Computed values

## Hf₂CrN₃ (001) (space group Immm, No. 71), film 4.6 angstroms in thickness
HSE results
theoretical band gap: 0.0 eV

## Ag₂HgGeS₃Te (space group Cm, No. 8)
mBJ results
theoretical band gap: 0.8 eV